| formula | symmetry | case | method | remark | result | observed |
|---|---|---|---|---|---|---|
| Ir₂PtCoSi₄ | No. 6 | - | MACE-MPA-0 (machine-learned potential) | - | lowest zone-centre optic mode frequency (negative when imaginary) 72.48 cm-1 | - |
| Mg2HgZn2Se5 | I-4m2 | - | PET-OMat-S+D3(BJ) (machine-learned potential) | - | lowest zone-centre optic mode frequency (negative when imaginary) 26.29 cm-1 | - |
| NiRh₄ | No. 166 | - | PET-OMat-S (machine-learned potential) | - | lowest zone-centre optic mode frequency (negative when imaginary) 77.35 cm-1 | - |
| AgRb₃H₄ | No. 44 | - | PBEsol | - | lowest zone-centre optic mode frequency (negative when imaginary) 46.29 cm-1 | - |
| SnHfSr₂O₆ | No. 12 | - | MACE-MPA-0 (machine-learned potential) | - | lowest zone-centre optic mode frequency (negative when imaginary) 74.26 cm-1 | - |
| Bi₂Zr₃YLa₄Sb₂ | No. 5 | - | PET-OMat-S (machine-learned potential) | - | lowest zone-centre optic mode frequency (negative when imaginary) 51.90 cm-1 | - |
| Bi5As4Te | Immm | - | PET-OMat-S (machine-learned potential) | - | lowest zone-centre optic mode frequency (negative when imaginary) -90.81 cm-1 | - |
| SnSc₂CdO₆ | No. 146 | - | PBEsol | - | lowest zone-centre optic mode frequency (negative when imaginary) 104.7 cm-1; ⟨ε_∞⟩ 4.789; directionally averaged long-wavelength refractive index 2.188; double refraction (n_e − n_o) -0.066 | - |
| SiO₂ | No. 141 | +1% uniaxial deformation along [100] | r2SCAN | - | lowest zone-centre optic mode frequency (negative when imaginary) -31.26 cm-1; ⟨ε_∞⟩ 1.819; directionally averaged long-wavelength refractive index 1.349 | unstrained SiO2 (amorphous): electronic permittivity 2.25; unstrained SiO2 (quartz, P3121): refractive index 1.544 (optical frequencies) |
| Ni₅Co₂Cu₅ | No. 12 | - | PET-OMat-S (machine-learned potential) | - | lowest zone-centre optic mode frequency (negative when imaginary) 134.9 cm-1 | - |
| Fe₃MnLa₂As₄ | No. 115 | - | SevenNet-0 (machine-learned potential) | not the ground state | lowest zone-centre optic mode frequency (negative when imaginary) 49.25 cm-1 | - |
| TiBaS₃ | No. 156 | - | SevenNet-l3i5 (machine-learned potential) | - | lowest zone-centre optic mode frequency (negative when imaginary) 78.49 cm-1 | - |
| Ni₄PdCo₃ | No. 25 | - | PET-OMat-S (machine-learned potential) | - | lowest zone-centre optic mode frequency (negative when imaginary) 72.82 cm-1 | - |
| C₁₀H₁₂O₈ | No. 2 | pressure: 3 GPa | r2SCAN+D3(BJ) | - | lowest zone-centre optic mode frequency (negative when imaginary) 72.14 cm-1 | - |
| C₄H₁₂F₄O₂S₂Sn₂ | No. 2 | pressure: 1.5 GPa | r2SCAN+D3(BJ) | - | lowest zone-centre optic mode frequency (negative when imaginary) 58.97 cm-1 | - |
| Pb₃Cu₃Se₅Te | No. 156 | - | SevenNet-l3i5 (machine-learned potential) | - | lowest zone-centre optic mode frequency (negative when imaginary) -47.11 cm-1 | - |